Calculated properties

Within ωB97X-D3(BJ), gaseous Zr(OMe)4(NHMe2) (name: (dimethylamine)tetramethoxozirconium) is found to have a maximum O-Zr-O angle of 118 degrees.